First-principles data

compound & symmetry & method & lattice parameter a [angstrom] & unit cell dimension c [angstrom] \\
\hline
Mg3ZnO4 & P-6m2 & PBE & 3.515 & 8.568 \\